DFT results

crystal	symmetry	case	method	remark	result	measured
TcIn<sub>7</sub>Ag<sub>8</sub>Te<sub>8</sub>Se<sub>8</sub>(11-1) slab	C2	-	r²SCAN+rVV10	may be polar	E<sub>surf</sub> 0.45 J m-2	-
Ba2Sr6Ni	Fm-3m	-	r²SCAN+rVV10	-	average volume per atom 50.7 Å3/atom	-
Cu2Ga2Te3S	C2	-	an optimally tuned hybrid with spin-orbit coupling	-	calculated bandgap 1.49 eV	-
Ag3TeS	P21/c	-	r²SCAN+rVV10	-	average volume per atom 21.2 Å3/atom	-
AlNiHf(11-20) slab	P-62m	spin-restricted	r2SCAN	-	E<sub>surf</sub> 2.23 J m-2	-
Zn<sub>5</sub>Pt<sub>2</sub>Sr<sub>5</sub>	C2/m	-	r2SCAN	-	net magnetization 0.00 μB per atom	-
CoMgO<sub>2</sub>(110) slab	P4/mmm	-	r²SCAN+U+rVV10	-	E<sub>vac</sub> − E<sub>VBM</sub> 4.56 eV	-
Ti<sub>9</sub>C<sub>2</sub>N<sub>4</sub>	P-3c1	-	PBEsol	-	theoretical density 5.07 g/cm³; decomposition energy (negative if stable) 89 meV/atom; DOS at the Fermi level 0.68 per eV per atom	-
LaCoO<sub>3</sub> (lanthanum cobaltate)	C2/c	(10-2) face	r2SCAN	-	E<sub>surf</sub> 1.24 J m-2	-
AlAu<sub>4</sub>Cu<sub>5</sub>	P4/m	-	r2SCAN	-	average volume per atom 14.2 Å3/atom	-
Cd<sub>2</sub>Ge<sub>2</sub>SbP<sub>3</sub>	C2	compare: mixture	RPBE	-	RPBE band gap 0.08 eV	-
Sc<sub>2</sub>S<sub>3</sub> (discandium trisulfide)	Fddd	-	r2SCAN	-	E<sub>form</sub> -2.20 eV/atom	formation enthalpy = -1171.5 kJ/mol, or -2.4284 eV/atom (298 K)